- lonsdaleite Ge: LAK (remark: doubtful: it includes the strain energy of another functional's geometry) energy relative to the diamond structure 20.33 meV/atom
- C (R-3): PET-OMat-S (machine-learned potential) energy relative to the diamond structure 820.7 meV/atom
- BC8 Sn: GFN1-xTB (tight binding) energy relative to the diamond structure 62.35 meV/atom
- Si (Ia-3): DFT-PBEsol energy relative to the diamond structure 119.9 meV/atom